Simulation summary

Task: estimate the r2SCAN+rVV10 with HSE06 band edges result for F on S's site in delta-GeS2 (I41/acd) (site 16d at 0 0.25 0.01, in the growth that favours it most).
Answer: formation energy at the VBM for charge state +1 -0.37 eV, formation energy at the VBM for charge state 0 1.27 eV and formation energy at the VBM for charge state -1 3.29 eV